Si, complex formed by substitutional platinum and interstitial hydrogen, lowest-energy structure taken separately for each charge by r2SCAN → Ω_rel at q = 0 1.4 Å3, (dE_f/dε_∥)_min over orientations, (001) biaxial strain, tension positive, q = 0 -26 meV/%, (dE_f/dε_∥)_max over orientations, (001) biaxial strain, tension positive, q = 0 -3 meV/%, lowest slope of formation energy vs. tensile strain among defect orientations, uniaxial stress along [110], charge 0 -37 meV/%, maximum ∂E_form/∂ε over orientations, uniaxial tension along [110] with lateral relaxation, charge state 0 35 meV/%
elementary step CO2* + * → CO* + O* on Rh(100) by harmonic transition-state theory on r²SCAN+rVV10//rev-vdW-DF2 (remark: the same calculation in rev-vdW-DF2 missed its lab check on barriers) → decadic logarithm of the forward rate coefficient in s⁻¹ at 200 °C 9.4, decadic logarithm of the forward rate coefficient in s⁻¹ at 300 °C 10.1, decadic logarithm of the forward rate coefficient in s⁻¹ at 400 °C 10.6, common logarithm of the rate constant of the back reaction in s⁻¹ per site, at 300 °C and unit coverages 2.8, common logarithm of the reaction probability per molecule striking the surface from the gas at 300 °C -0.2
α-cristobalite SiO2(101) with 4.9 single silanols per nm², Sb atom (in C6H18BiClSbSi2; bonded to 2 Si and Bi) of the adsorbed product of the step O-BiCl2* + Sb(SiMe3)3 → O-BiCl(Sb(SiMe3)2)* + SiMe3Cl (earlier: BiCl3 binds at O-H and loses Cl as HCl), coverage 0.61 per nm² by r²SCAN+rVV10 (remark: the product may have lower forms) → shortest Sb–Si bond length 2.58 Å, longest Sb–Si bond 2.59 Å, Sb-Bi bond distance 2.92 Å, height relative to the topmost heavy atom of the surface before adsorption 2.2 Å
silylation channel of the gas-phase ZnCl2 + Si2Cl6 reaction leading to Zn(SiCl3)Cl + SiCl4 by PW6B95-D3(BJ)//ωB97X-D3(BJ) (remark: not checked against measurements) → ΔH_rxn at 298 K -1.4 kJ mol⁻¹
SiO2 on 4H-SiC(11-20), Si vacancy with added 2 H (charge 0; 2.1 Å into the 4H-SiC from the interface; nearest its centre are H at 0.8 Å, H at 0.9 Å and C at 1.8 Å) in a stack by PBEsol on HSE06 geometries (remark: atoms' shifts narrowly missed their lab check; one small model of the interface) → initial-state shift in the 1s binding energy of one carbon atom caused by the defect centered 3.7 Å away -0.03 eV
polar orthorhombic HfO2 (Pca21), scandium-for-hafnium substitution, charge 0, spin 1/2, about C1 symmetry, nucleus: Sc with 7 O at 2.11 to 2.31 Å, part of the defect, 2.16 Å from the atom with the most spin by DD-PBE0 on HSE06 geometries (remark: not checked against measurements; a lower, rearranged state exists; the electron may be partly the host's own) → ⁴⁵Sc quadrupolar coupling constant CQ 9.56 MHz
amorphous In2O3, In atom (neighbours O at 2.10, 2.11, 2.12 and 2.16 Å; H at 1.99 Å; nearest metal In at 3.09 Å; 1.99 Å from the defect) at an O vacancy holding two H (charge 0; as two H on metals; the missing O was bonded to 4 In; nearest metals In at 2.0 Å, In at 2.2 Å, In at 2.3 Å, In at 2.4 Å and In at 3.3 Å) by LAK on r²SCAN geometries (remark: such values missed their lab check, which had only other elements; a learned potential made the glass) → nuclear quadrupole interaction constant C_Q(¹¹⁵In) -148 MHz, EFG tensor asymmetry 0.12
amorphous gallium-zinc oxide (1:1 Ga:Zn), Ga atom (bonded to 4 O; 3.11 Å from the defect) at an O vacancy (charge 0; the missing O was bonded to 2 Ga and 1 Zn; nearest metals Ga at 1.2 Å, Ga at 1.7 Å, Zn at 2.7 Å, Ga at 3.1 Å and Zn at 3.3 Å) by r2SCAN (remark: such values missed their lab check; a learned potential made the glass) → gallium-71 quadrupolar coupling C_Q 32.0 MHz, EFG tensor asymmetry 0.39
HfO2/SiO2/Si(001), Si atom (bonded to 3 O at 1.61 to 1.65 Å and 1 Si at 2.38 Å; 1.3 Å from the defect's centre; 1.7 Å into the amorphous SiO2 from the SiO2/HfO2 interface nearest the channel's upper face) at an O vacancy (charge 0; 1.6 Å into the amorphous SiO2 from the SiO2/HfO2 interface nearest the channel's upper face) in a stack by HSE06 ΔSCF (remark: atoms' shifts narrowly missed their lab check; one small model of the interface; the frozen core made Si's shifts 12% too large in test molecules; includes this model's interface dipole) → Si 2p CLS vs. the average BE inside defect-free Si 3.00 eV
rock-salt PbSe (Fm-3m), interstitial P by r²SCAN+rVV10 (remark: this charge state isn't settled) → phosphorus Bader net charge at a total defect charge of +3 0.28 e, phosphorus Bader net charge at a total defect charge of 0 -0.33 e, phosphorus Bader net charge at a total defect charge of -1 -0.46 e
F on O's site in amorphous InGaZnO4 of low density (5.24 g/cm³), at an O site originally bonded to Ga at 1.86 Å, Ga at 1.90 Å, Zn at 2.03 Å, Zn at 2.27 Å by HSE06 (remark: a learned potential made the glass; not checked against measurements; one site in one model; includes a lasting rearrangement of the glass) → Fermi level, counted upwards from the conduction band minimum, at which the ion takes two electrons and parts into a neutral O vacancy and a distant ion (charge +1) 0.58 eV
4H-SiC (P63mc), complex formed by a sulfur-for-carbon substitution and a vacant carbon site, at the h site of C and the k site of C, spin moment 1 μB in charge state +3 and 0 μB in charge state +2 by HSE06 (remark: the pair isn't bound at some charges) → offset ΔQ of the potential energy curve minima for charge states +3 and +2 1.51 amu^½ Å, peak atomic displacement for the +3/+2 charge-state pair 0.15 Å
fluorinated monoclinic ZrO2(-111), with 18.0 F per nm², band of the antisymmetric Zr-F stretch of F bonded to three Zr (mixed with the Zr-F stretch of F bonded to two Zr; one mode per cell), supercell cross-section 1.3 nm² by rev-vdW-DF2 (remark: such values missed their lab check in r2SCAN+rVV10) → harmonic vibrational frequency 504 1/cm
CH3CH(CH3)OH* → CH3CH(CH2)OH* + H* step on the (0001) facet of Ru precovered with 1.3 DMBD per nm², 1.59 nm² cell, dmbd: 2,3-dimethylbutadiene by harmonic transition-state theory on optB88-vdW//rev-vdW-DF2 (remark: the same calculation in rev-vdW-DF2 missed its lab check on clean surfaces' barriers; may be too fast, as any rise to the separated fragments isn't counted) → decadic logarithm of the forward rate coefficient in s⁻¹ at 200 °C 5.3, decadic logarithm of the forward rate coefficient in s⁻¹ at 300 °C 6.4, decadic logarithm of the forward rate coefficient in s⁻¹ at 400 °C 7.3
alpha-GeSe, interstitial nickel by HSE06 (remark: a lower state may be missing; less sure for a partly filled d or f shell; this method missed its lab check) → (2+/+) defect level above the top of the valence band 0.33 eV
reaction Ir(EtCp)(chd)* + H* → Ir(chd)* + EtCpH* on Ir(100), EtCpH: 1-ethylcyclopentadiene, chd: 1,3-cyclohexadiene by RPBE//rev-vdW-DF2 (remark: this method puts whole depositions too far uphill; an adsorbed state has a lower form, perhaps behind a barrier) → reaction energy at infinite separation of the adsorbed species -2.70 eV
In-Ga-Zn oxide (amorphous, 3:1:1 metal atomic ratio), O atom (neighbours Ga at 1.83 Å (which has 4 O), In at 2.09 Å (6 O), In at 2.27 Å (6 O); 2.55 Å from the defect) at an O vacancy with one H 2.1 Å away (charge -1; as H on metal; the missing O was bonded to 1 In and 3 Zn; the metals nearest to the vacant site are Zn at 1.6 Å, Zn at 1.9 Å, In at 2.0 Å, Zn at 2.7 Å and Zn at 3.3 Å) by LAK ΔSCF on r²SCAN geometries (remark: not checked against measurements; a learned potential made the glass; it may ionize in a larger cell; metals trap two of the electrons, and in HSE06 such forms are almost never as stable as charge +1; without the cell's charged background, about 0.2 eV higher per unit of positive charge) → ΔBE(O 1s) relative to the O mean in the defect-free film -0.33 eV
an extra O atom in amorphous W2N, in one cell, at the most stable site, with nearby atoms W 2.08, W 2.22, W 2.30, W 2.37, W 2.46 Å away by r2SCAN (remark: a most stable site has a host atom moved to another place, and a lower one may have been missed; a learned potential made the glass) → frequency of the lowest of three localized O vibrations with the host held fixed 231 1/cm, second-highest of the three vibrational frequencies of O in the frozen host 370 1/cm, vibration frequency of the stiffest of the three oxygen modes in a static host 489 1/cm
Ca1 F2 (Fm-3m), sodium-for-calcium substitution, total spin moment of 1 μB in the 0 charge state and 0 μB in the -1 charge state by DD-r²SCAN (remark: the carrier changes its orbital on the way; such barriers missed their lab check, and real ones can be far lower) → classical electron trapping barrier from configuration-coordinate potential energy curves, defect charge 0 before capture 2.10 eV, ΔEb for h⁺ capture (Marcus), initial charge state -1 0.00 eV
gas-phase oxidative addition Ru(chd)(CO)2 + HBr → RuH(chd)Br(CO)2, chd: 1,3-cyclohexadiene by PBE0-D3(BJ)//ωB97X-D3(BJ) (remark: the same calculation in ωB97M-V missed its lab check on transition metals' reaction enthalpies; the path may end in a higher isomer of the product) → ΔH_rxn at 298 K -121.7 kJ mol⁻¹
O_i near the a-HfO2/a-InGaZnO4 interface, 5.5 Å from interface 2 in a-HfO2, coordinated by 2 Hf and 1 O in the +2 charge state and by 3 Hf in the -2 charge state by HISS (remark: one site in one model; the defect moves or rebonds away from this site; the same calculation in HSE06 missed its lab check) → (+2/0) charge transition level above the VBM of amorphous InGaZnO4 1.81 eV
SiH3Cl* → SiH2Cl* + H* on Br-precovered, Si-terminated TaSi2(10-12) (7.9 Br/nm²), cell cross-section 1.53 nm^2 by rev-vdW-DF2 (remark: this method missed its lab check on clean surfaces' barriers; the layer has a lower arrangement that the search missed; the surface itself rearranges; may include a further rebuilding of the surface) → Ea,app (from the gas-phase reactant) 0.82 eV
Al1 N1, platinum-for-aluminum substitution, charge -1, spin 1, about Cs symmetry, nucleus: Pt with 4 N at 2.11 to 2.17 Å, part of the defect and with the most spin by PBEsol on HSE06 geometries (remark: transition-metal guests' couplings missed their lab check; the orbital term is left out, and may be large) → axial component (A∥ − A_iso)/2 of the ¹⁹⁵Pt hyperfine tensor -85.0 MHz
Ga1 N1, tungsten-for-gallium substitution, charge +1, spin 1, about C3v symmetry, nucleus: Ga with 4 N at 1.94 to 1.98 Å, 3.28 Å from the atom with the most spin, mean of 3 alike by HSE06 → ⁶⁹Ga nuclear quadrupole coupling eQV_zz/h 10.2 MHz, asymmetry parameter of the electric-field-gradient (EFG) tensor 0.05, Voronoi atomic spin population ρ 0.014 electrons, integrated s spin density inside the atomic PAW sphere 0.004 electrons, p-orbital spin population in the atom's PAW sphere 0.007 electrons, Nd↑ − Nd↓ in the atom's PAW sphere 0.002 electrons
the aqueous conversion of [In(CN)(H2O)5]²⁺ (octahedral, singlet, ligand bound by 1 C) to [In(CN)(H2O)6]²⁺ (pentagonal bipyramidal, singlet, ligand bound by 1 C), balanced by liquid water; ligand, in any protonation state: cyanide by PBE0-D3(BJ)/SMD//B3LYP-D4 with no outer waters (remark: not checked against measurements) → Gibbs energy change under standard-state conditions at 25 °C 22.1 kJ mol⁻¹
hafnon (HfSiO4), complex formed by a lanthanum-for-hafnium substitution and interstitial hydrogen, lowest-energy structure taken separately for each charge by DD-r²SCAN (remark: not checked against measurements) → minimum principal component of the elastic dipole tensor for q = 0 (positive = expansive) 25.8 eV, middle principal value of the elastic dipole tensor Pij at q = 0 (positive = expands the crystal) 28.7 eV, largest principal value of the elastic dipole tensor in charge state 0 (positive for lattice expansion) 33.8 eV
β-Ga2O3 (C2/m), Al on Ga's site next to a vacancy of O, on the O site with 3 Ga neighbours at a mean 1.91 Å and the Ga site with 6 O neighbours at a mean 2.00 Å, net spin 0 μB at charge +2 and 1 μB at charge +1, in a metastable form at charge +2 by DD-r²SCAN (remark: one charge is never the lowest (negative U); the pair isn't bound at some charges) → offset ΔQ of the potential energy curve minima for charge states +2 and +1 8.59 amu^½ Å, peak atomic displacement for the +2/+1 charge-state pair 0.97 Å
MoSSe bilayer (SeMoS/SMoSe from the bottom) with AbA AbA registry, in-plane lattice strained +2% along both axes, site letters run upward, cations lowercase and anions uppercase by r²SCAN+rVV10 (remark: not checked against measurements) → energy measured from that of the AbA BcB registry 79.84 meV per unit cell, interlayer spacing d (between the facing atomic planes) 3.701 Å
gas-phase protolysis Ru(acac)2(CO)2 + H2O2 → Ru(acac)(OOH)(CO)2 + Hacac, Hacac: acetylacetone (enol), acac: acetylacetonate by ωB97M-V//ωB97X-D3(BJ) (remark: this method missed its lab check on transition metals' reaction enthalpies) → ΔH_rxn at 298 K 89.3 kJ mol⁻¹, ΔG of reaction at 100 °C and 1 bar 78.3 kJ mol⁻¹, ΔG of reaction at 200 °C and 1 bar 74.6 kJ mol⁻¹, ΔG of reaction at 300 °C and 1 bar 70.9 kJ mol⁻¹, ΔG of reaction at 400 °C and 1 bar 67.0 kJ mol⁻¹
a single Ta adatom on Al(111) under 3% of biaxial tension by PBEsol (remark: the same calculation in r2SCAN+rVV10 missed its lab check on metal adatoms) → adatom adsorption energy E_ads (gas-phase atom as zero, negative if bound) -5.504 eV
formation of MoO(SiHCl2)Cl3 from MoOCl4 and SiHCl via gas-phase insertion by collision theory for hard spheres 5 Å across (remark: not checked against measurements; no saddle was found, and the real rate may be far lower; may be far slower at low pressure) → common logarithm of an upper bound on the second-order rate coefficient in cm³ molecule⁻¹ s⁻¹ at 100 °C in the infinite-pressure limit -9.5, common logarithm of an upper bound on the second-order rate coefficient in cm³ molecule⁻¹ s⁻¹ at 200 °C in the infinite-pressure limit -9.5, common logarithm of an upper bound on the second-order rate coefficient in cm³ molecule⁻¹ s⁻¹ at 300 °C in the infinite-pressure limit -9.4, common logarithm of an upper bound on the second-order rate coefficient in cm³ molecule⁻¹ s⁻¹ at 400 °C in the infinite-pressure limit -9.4
C1 W1 (P-6m2), one P atom captured by the C monovacancy, P with 6 W and 8 C neighbors, incl. vacancy formation, μ_P from PH3 with H2 released, μ_C from pure C by PBEsol on rescaled r²SCAN geometries (remark: not checked against measurements) → solution energy E_sol excluding zero-point energy 1.00 eV, ZPE-corrected solution energy (ZPE from r2SCAN) 0.86 eV